{"compound": "Na2Al2STeSe2", "space_group": "C2", "method": "MS2", "calculated direct gap Eg,dir [eV]": 3.398}
{"compound": "Ba3Bi2", "space_group": "R-3", "method": "mBEEF", "calculated direct gap Eg,dir [eV]": 0.257}
{"compound": "Sc2InAlN4", "space_group": "C2/m", "method": "GW (G₀W₀@r2SCAN)", "calculated direct gap Eg,dir [eV]": 3.068}
{"compound": "AlAsO4", "space_group": "Cmcm", "method": "HSE", "calculated direct gap Eg,dir [eV]": 5.033}
{"compound": "CsAcF4", "space_group": "P4/mmm", "system": "uniaxial [001] strain of +3%, laterally clamped", "method": "PBEsol+SOC", "calculated direct gap Eg,dir [eV]": 6.013}
{"compound": "CuAgB2S2Se2", "space_group": "C2", "system": "+1.6% biaxial strain in the (010) plane, other dimensions held", "method": "mBJ", "calculated direct gap Eg,dir [eV]": 2.340}
{"compound": "SnHf2SiO8", "space_group": "Cmmm", "system": "using the SnGe2SiO8 cell parameters", "method": "r2SCAN0", "calculated direct gap Eg,dir [eV]": 5.356}
{"compound": "MgHg3SSe2Te", "space_group": "Cm", "method": "HSE", "calculated direct gap Eg,dir [eV]": 0.804}
{"compound": "BeS", "space_group": "P-3m1", "method": "optB86b-vdW", "calculated direct gap Eg,dir [eV]": 4.740}
{"compound": "Mg3Zn2Se5", "space_group": "I-4m2", "system": "+2% uniaxial strain along [110]", "method": "HSE", "calculated direct gap Eg,dir [eV]": 2.939}
{"compound": "ZnAgRhH6", "space_group": "F-43m", "method": "GGA-PBEsol", "calculated direct gap Eg,dir [eV]": 1.988}
{"compound": "RbNaLi2Se2", "space_group": "P4mm", "method": "HSE12", "calculated direct gap Eg,dir [eV]": 3.193}